DFT results

HfWO₄ (110) surface (space group I4₁md), 7.2 Å film
functional: r2SCAN meta-GGA
valence band maximum below the vacuum level: 4.23 eV

BeZnTe₂ (space group I4̄2d), B-on-Zn substitution, 1 in 8
functional: r2SCAN meta-GGA
unit-cell parameter a: 5.875 Å
lattice parameter c: 11.56 Å
⟨d⟩ from the doped site to its 4 NNs: 2.446 Å
per-atom volume change ΔV/V_0: -1.891 %

ordered Mg₀.₇₅Zn₀.₂₅Se (space group P4̄3m)
functional: HSE06 hybrid DFT
enthalpy of formation: -1.27 eV/atom

Co₄PdNi₃ (010) surface (space group C2/m), 5.0 Å film
functional: DFT (PBEsol)
N(E) within ~0.2 eV of E_F: 1.248 states/eV per atom
spin polarization near the Fermi level: -74.00 %
largest single-site spin moment (m_max): 1.956 μB

Sc₃SiSe, thin (100)-oriented layer, about 15 Å thick (on the ordered crystal's own axes), with Fe for the outermost Sc
functional: DFT (PBEsol)
N(E) within ~0.2 eV of E_F: 0.838 states/eV per atom
spin polarization near the Fermi level: -8.35 %
largest single-site spin moment (m_max): 1.528 μB

CsPdTe (010) surface (space group C2/m), 9.1 Å film
functional: SevenNet-0 (machine-learned potential)
surface formation energy: 0.42 J/m²

Ti₄Fe₃Pd (space group P4/mmm), Mn-on-Fe substitution (site 1 of 3), 1 in 12
functional: DFT (PBEsol)
energy of substitution: -0.13 eV

Ca5S4Se (space group C2/m)
functional: PET-OMat-S (machine-learned potential)
enthalpy of formation: -2.13 eV/atom

LuPO₄ (space group I4₁/a), In-on-Lu substitution, 1 in 4
functional: r2SCAN meta-GGA
unit-cell parameter a: 4.737 Å
lattice parameter c: 11.04 Å
⟨d⟩ from the doped site to its 8 NNs: 2.317 Å
per-atom volume change ΔV/V_0: -0.713 %

Nb₂GaN (space group P6₃/mmc)
functional: DFT (PBEsol)
V/N: 13.9 Å³ per atom

antifluorite Rb₂O (space group Fm3̄m)
functional: HSE06 hybrid DFT
computed minimum direct band gap: 3.296 eV

Ce4Fe3B6 (space group R-3m), neutral Fe vacancy (6-fold site), 52-atom cell, from the pure elements
functional: SOGGA
remark: doubtful: it includes the strain energy of another functional's geometry
ΔE_f: 3.16 eV

RbVBr₃ (101̄0) surface (space group P6₃/mmc), 19.0 Å film
functional: DFT (PBEsol)
electron affinity: 2.47 eV

Hg₂GeSe₄ (space group I4̄), Ga-on-Hg substitution (site 2 of 2), 1 in 10
functional: PET-OMAD-S+D3(BJ) (machine-learned potential)
energy of substitution: -0.75 eV

IrCo₇ (space group Fm3̄m), neutral Co vacancy defect (next to 10 Co and 2 Ir), 32-atom cell, Ir-rich
functional: DFT (PBEsol)
ΔE_f: 2.09 eV

TiMoVO6 (space group P42nm), (100) surface, 4.7 Å film
functional: HSE06 hybrid DFT
computed energy gap: 0.00 eV